model 3 of SiO2 on polar 4H-SiC surfaces, C atom (bonded to 4 Si at 1.82 to 1.87 Å; 2.6 Å from the defect's centre; 1.5 Å into the 4H-SiC from the interface at the Si face (0001) of 4H-SiC) at a C dangling bond (backed by three Si, a C adatom on the hollow site) (charge 0; spin moment 1 μB; 0.4 Å into the amorphous SiO2 from the interface at the Si face (0001) of 4H-SiC) in a stack
functional: PBEsol ΔSCF on HSE06 geometries
remark: atoms' shifts narrowly missed their lab check; one small model of the interface; the mean of any spin-split line
core-level C 1s binding-energy shift (relative to the mean line inside the 4H-SiC without the defect): -0.50 eV

amorphous GaZnO_x (Ga/Zn = 1/5), Ga atom (bonded to 4 O; 3.97 Å from the defect) at interstitial H (charge +1; as a hydroxyl; nearest metals Zn at 2.4 Å, Zn at 2.5 Å, Zn at 2.5 Å, Zn at 2.6 Å and Zn at 2.6 Å)
functional: LAK on r²SCAN geometries
remark: such values missed their lab check; a learned potential made the glass
quadrupole coupling C_Q of ⁷¹Ga: -12.0 MHz

the gas-phase dissociation ZnCl(OEt) → Zn(OEt) + Cl
functional: CCSD(T)//ωB97X-D3(BJ)
remark: not checked against measurements
bond dissociation energy at 0 K: 4.55 eV

OH-terminated amorphous SiO2 (4.1 OH nm⁻²), reacted SO2 (inserted into a surface Si-O bond), at a coverage of 0.69/nm²
functional: r²SCAN on r²SCAN+rVV10 geometries
remark: one small patch, and a learned potential made the glass; the surface is metastable, as it has a lower form; other products may be lower
shift of the vacuum level by the adsorbate (relative to the adsorbate-free surface): -0.13 eV

reactant complex of the gas-phase reaction Al(CH3CH(CH3)O)(CH3)2 + Si(OOH)(OSiH3)3 → Al(OOSi(OSiH3)3)(CH3)2 + CH3CH(CH3)OH, singlet; second reactant: a molecular model of a hydroperoxide; surface modeled: silica
functional: PBE0-D3(BJ)//ωB97X-D3(BJ)
remark: not checked against measurements
enthalpy at 298 K relative to the separated reactants: -109.5 kJ/mol

a-In–Ga–Zn–O with cation ratio In:Ga:Zn = 4:2:3, In atom (bonded to 5 O; 3.73 Å from the defect) at interstitial H (charge -1; as a hydroxyl; nearest metals Ga at 2.2 Å, Zn at 2.2 Å, Ga at 2.5 Å, Zn at 2.6 Å and In at 3.1 Å)
functional: r2SCAN
remark: such values missed their lab check, which had only other elements; a learned potential made the glass; metals trap two of the electrons, and in HSE06 such forms are almost never as stable as charge +1; includes a lasting rearrangement of the glass
quadrupole coupling C_Q of ¹¹⁵In: 334 MHz
field-gradient asymmetry η: 0.74

the aqueous reaction CH3COOH + Si(CH3)3(OSiH3) → Si(CH3)3(OC(O)(CH3)) + SiH3(OH), undissociated molecules at 1 mol/L in pure water, no explicit solvent
functional: LC-ωPBE-D3(BJ)/SMD//B3LYP-D4
remark: checked against only a few measurements
Gibbs energy of reaction at 25 °C: 20.8 kJ/mol

Mo/a-Al2O3/Mo junction with (110)-oriented electrodes, Mo atom (bonded to 1 O at 2.08 Å, 9 Mo at 2.63 to 3.14 Å and 1 Al at 3.04 Å; in the electrode's outer plane) in a stack
functional: r2SCAN
remark: one small model of the interface; the stack has a lower, rebuilt form
Bader charge of Mo (ground state): 0.23 e

monoclinic HfO2 (P21/c), Mo on Hf's site, net spin 2 μB at charge 0 and 3 μB at charge -1
functional: r2SCAN
remark: the host also self-traps holes; such energies were too low in their lab check
vertical emission energy if radiative (hole capture at charge -1): 2.06 eV

pristine TiN(100), reaction [C4H9O3P]H* + Hf(NMe2)4 → [C4H9O3P]Hf(NMe2)3* + HNMe2 (Hf(NMe2)4 = tetrakis(dimethylamido)hafnium) at a full inhibitor layer of butylphosphonic acid (bound by BuPO3H2 → PC4H10O3* + ½ H2; 5.6 per nm²), 1.78 nm² supercell, gas pressure 10 Pa
functional: transition-state theory on r²SCAN+rVV10
remark: not checked against measurements; from a constrained structure, not a true saddle; its electronic state is in doubt; with estimated vibrations
Arrhenius activation energy of the reaction from the adsorbed state (250 °C): 6.36 eV
log10 of the prefactor of the reaction from the adsorbed state in s⁻¹ (250 °C): 7.8
log10 of the rate constant of the reaction from the adsorbed state in s⁻¹ (250 °C): -53.4

bare (110) face of tungsten, bis(ethylcyclopentadienyl)ruthenium adsorbed, slab cell with a surface area of 1.13 nm²
functional: transition-state theory on optB88-vdW//r²SCAN+rVV10
remark: not checked against measurements; crowded by its periodic images; the adsorbed molecule has a nearly broken bond
Arrhenius activation energy of molecular desorption (250 °C): 3.71 eV
log10 of the rate constant of molecular desorption in s⁻¹ (150 °C): -25.3
log10 of the rate constant of molecular desorption in s⁻¹ (250 °C): -16.8
log10 of the rate constant of molecular desorption in s⁻¹ (350 °C): -11.1
log10 of the rate constant of molecular desorption in s⁻¹ (450 °C): -7.0

conversion of the ring species cyclo[CH(O)CHCHCHCH]* to cyclo[CCHCH(O)CHCH]* with release of H* onto Mo(321)
functional: rev-vdW-DF2
C-H distance in the transition state (breaking bond): 1.60 Å
magnitude of the transition state's imaginary frequency (rigid slab): 969 cm-1
net Bader charge on the adsorbate in the transition state: -1.95 e
zero-point correction to the forward barrier: -0.18 eV